r²SCAN shifted to the HSE06 gap predicts that HgCd2NpO6 (#146) has a refractive index at long wavelengths of 2.24, an electronic permittivity of 5.04, a refractive index at 589 nm of 2.35, a birefringence at long wavelengths of 0.027, a birefringence at 589 nm of 0.027 and a Abbe number of 15.